We ran PBEsol on r2SCAN geometries on the model's 10 Ru atoms bonded to nine Ru and one Al in the electrode in a stack of amorphous Al2O3 between Ru(0001) electrodes (remark: atoms' shifts narrowly missed their lab check; one small model of the interface; the stack has a lower, rebuilt form) and found that its mean initial-state Ru 3d binding energy shift relative to the electrode-interior average is -0.33 eV, its minimum initial-state Ru 3d binding energy minus the mean value inside the electrode is -0.42 eV and its maximum initial-state Ru 3d core-level shift relative to the mean line inside the electrode is -0.22 eV.
When a Pt interstitial defect (Pt_i) in corundum (aluminum(III) oxide) (total magnetic moment 1 μB for q = -1 and 0 μB for q = -2, metastable configuration at q = -1) is calculated with r²SCAN (remark: one charge is never the lowest (negative U); one vibration describes it poorly; such values missed their lab check), the Huang–Rhys factor S for relaxation in charge state -1 from the geometry of charge state -2 is 43, the effective phonon energy at charge -1, -1/-2 configuration coordinate is 33 meV, the Huang–Rhys factor S for relaxation in charge state -2 from the geometry of charge state -1 is 51, the effective phonon energy at charge -2, -1/-2 configuration coordinate is 43 meV, the emission FWHM at 0 K for electron capture in charge state -1 is 0.62 eV and the photoluminescence linewidth at 0 K for recombination of a valence-band hole with the defect in charge state -2 is 0.53 eV.
We ran HSE06 ΔSCF on r2SCAN geometries on the S–Ca complex (S_O–Ca_Hf) in monoclinic hafnium(IV) oxide in No. 14 (charge -2, on the O site with 3 Hf at 2.04 to 2.14 Å, atom: Ca with 6 O at 2.20 to 2.43 Å and 1 S at 2.70 Å, part of the defect) (remark: such values missed their lab check, which had only other elements) and found that its Ca 2p core-level binding energy shift relative to substitutional Ca on the Hf site in charge state -2 is 0.15 eV.
We ran transition-state theory on RPBE with r2SCAN+rVV10's prefactor on a single Hf adatom at an A step (with a square microfacet) of Re(0001) (remark: the same calculation in r2SCAN+rVV10 missed its lab check on barriers) and found that its hopping rate per path for step descent at 25 °C is 0.038 s⁻¹, its hopping rate per path for step descent at 100 °C is 21 s⁻¹, its hopping rate per path for step descent at 250 °C is 29000 s⁻¹ and its hopping rate per path for step descent at 400 °C is 1.6e+06 s⁻¹.
When Mg-site Co (Co_Mg) in rock-salt magnesium monoxide (spin state with total moment 3 μB for defect charge 0 and 2 μB for defect charge -1) is calculated with DD-r2SCAN (remark: such values missed their lab check), the Franck–Condon shift dFC in charge state 0, from the geometry of charge state -1 is 1.28 eV, the Huang–Rhys factor S for relaxation in charge state 0 from the geometry of charge state -1 is 16, the effective phonon energy at charge 0, 0/-1 configuration coordinate is 74 meV, the Franck–Condon shift dFC in charge state -1, from the geometry of charge state 0 is 1.27 eV, the Huang–Rhys factor S for relaxation in charge state -1 from the geometry of charge state 0 is 16 and the effective phonon energy at charge -1, 0/-1 configuration coordinate is 73 meV.
We ran LAK on r2SCAN geometries on a Ga atom (bonded to 5 O; 2.55 Å from the defect) at an O vacancy (charge +2; the missing O was bonded to 1 In and 2 Ga; nearest metals In at 2.3 Å, Ga at 2.5 Å, Ga at 2.9 Å, Ga at 3.1 Å and Ga at 3.3 Å) in amorphous In-Ga oxide (In:Ga = 1:5) (remark: such values missed their lab check; a learned potential made the glass; includes a lasting rearrangement of the glass) and found that its gallium-71 quadrupolar coupling C_Q is 36.2 MHz.
We ran r²SCAN on a Ga atom (bonded to 4 O; to 5 O without the defect; 2.60 Å from the defect) at an O vacancy (charge +2; the missing O was bonded to 2 Ga and 1 Zn; nearest metals Ga at 1.9 Å, Zn at 2.3 Å, Ga at 2.6 Å, Zn at 3.2 Å and Zn at 3.2 Å) in amorphous In-Ga-Zn oxide (In:Ga:Zn = 1:2:1) (remark: not checked against measurements; a learned potential made the glass; without the cell's charged background, about 0.2 eV higher per unit of positive charge; with the core hole its sign may differ) and found that its initial-state Ga 1s core-level binding energy shift relative to the Ga average in the defect-free film is 0.13 eV and its initial-state Ga 1s core-level shift (CLS) from the same atom's binding energy in the pristine structure is 0.18 eV.
When O-site C (C_O) in ordered Hf0.5Zr0.5O2 in No. 7 (O site, 1 Hf + 2 Zr neighbours at a mean 2.11 Å, net moment 0 μB at charge 0 and 1 μB at charge -1, metastable form at charge -1) is calculated with DD-r2SCAN (remark: one charge is never the lowest (negative U); a lower electronic state was found; one vibration describes it poorly; from an extrapolated curve; such barriers missed their lab check, and real ones can be far lower), the classical barrier for electron capture at charge state 0 (configuration-coordinate diagram) is 0.02 eV.
When the reaction Si-O + HCl → Si-Cl + H-O of one molecule with one Si-O bond in La2Si2O7 with an amorphous structure (at a representative 1.69 Å Si–O bond, with the attacked Si coordinated by 4 O, and the leaving O by 2 Si and 1 La at 90° and 135° to that bond) is calculated with rev-vdW-DF2 on r2SCAN+rVV10 geometries (remark: barely checked against measurements; a learned potential made the glass; other bonds change too; probably about 0.2 eV too low, to judge by coupled cluster on molecules; the search is unsure in glasses with a metal; the highest of 3 saddles; includes the molecule's move from another atom, where it may react more easily; leaves out any barrier to the bond's final parting), the activation energy relative to the molecule's lowest-energy state next to the bond is 0.13 eV.
When the attack of HF2⁻ on Si(OH)3-OSi(CH3)3 (a cluster representing a silylated oxide or low-κ dielectric film) that breaks the Si–O bond in water (3 added explicit waters, c(etchant) = 1 mol/L, along the associative path) is calculated with ωB97M-V/SMD//B3LYP-D4 (remark: this method missed its lab check), the electronic complexation energy (reactant complex minus separated reactants) is -62.2 kJ/mol, the electronic energy of the first saddle point (Si–F bond making with H transfer) relative to the separated-reactant asymptote is 19.4 kJ/mol, the electronic energy change on forming the intermediate adduct from the isolated reactants is -38.7 kJ/mol, the electronic energy change from the isolated reactants to transition state 2 (Si-O bond dissociation) is -37.7 kJ/mol and the ΔE_elec of the product complex vs. separated reactants is -63.4 kJ/mol.
When Mg on Si's site next to a vacancy of O in α-quartz SiO2 in P3221 (net spin 0 μB at charge 0 and 1 μB at charge -1, in a metastable form at charge -1) is calculated with HSE06 + one-dimensional multiphonon theory (remark: one vibration describes it poorly; from an extrapolated curve; such values missed their lab check badly, and real capture can be far faster), the direct multiphonon electron capture cross-section at 300 K, charge state 0 is 6.1e-18 cm², the direct multiphonon electron capture cross-section at 150 K, charge state 0 is 6.6e-20 cm², the direct multiphonon electron capture cross-section at 450 K, charge state 0 is 4e-17 cm², the electron capture coefficient Cn at 300 K by direct multiphonon capture, initial charge state 0 is 1e-10 cm³/s and the Eσ for electron capture near 300 K, initial charge state q = 0 is 0.14 eV.
When 2C_S (adjacent sites, opposite S planes) in freestanding 1L 2H-MoS2 is calculated with dielectric-dependent range-separated hybrid r2SCAN (remark: such values missed their lab check), the (−/2−) CTL above the VBM is 2.43 eV, the (−/2−) CTL below the CBM is 0.32 eV and the charge-state transition energy E(-1/-2) on the absolute vacuum scale is -4.22 eV.
We ran LAK on r2SCAN geometries on an O atom (bonded to 2 Ga and 1 Zn; 3.52 Å from the defect) at interstitial H (charge -1; as H on metal; nearest metals Zn at 1.7 Å, Ga at 1.8 Å, In at 2.6 Å, Ga at 3.0 Å and Zn at 3.0 Å) in amorphous 2:1:3 indium-gallium-zinc oxide (remark: such values missed their lab check; a learned potential made the glass; usually not the lowest form at this charge) and found that its ¹⁷O quadrupolar coupling constant C_Q is 3.74 MHz.
When a Ga atom (bonded to 5 O at 1.84 to 2.08 Å) in amorphous 1:3:2 indium-gallium-zinc oxide (defect-free, melt-quenched sample 6) is calculated with r²SCAN (remark: such values missed their lab check; a learned potential made the glass), the gallium-71 quadrupolar coupling C_Q is -19.7 MHz and the quadrupolar asymmetry is 0.56.
When a nonpolar o-phase (Pbcn) ZrO2 (111) film with 5 layers of metal ions and vacuum on both sides (indexed in a 5.0 × 5.6 × 5.2 Å basis, double-sided HF adsorption, 1 per side per 48 Å² cell) is calculated with r2SCAN+rVV10 (remark: not checked against measurements; the Pbcn crystal isn't quite a minimum; it may have no barrier to the lower form; sensitive to the arrangement of H; only metastable; the k-mesh can miss a band edge), the surface ionization potential on the side where the vacuum level lies higher is 7.35 eV, the ionisation potential referenced to the lower of the two faces' vacuum levels is 6.80 eV, the higher-vacuum-level-side electron affinity is 3.08 eV, the electron affinity Eea of the termination with the lower vacuum energy is 2.52 eV and the theoretical energy band gap (counting any surface states) is 4.27 eV.
We ran r²SCAN on Pd at the symmetric [1-210] tilt grain boundary with (20-21) boundary plane in hcp Ru (one impurity atom per 0.72 nm²) (remark: not checked against measurements; the host has moments that may be an artifact) and found that its surface segregation energy from a substitutional site in bulk Ru, solute left at its as-cleaved site (negative if bound) is -1.10 eV.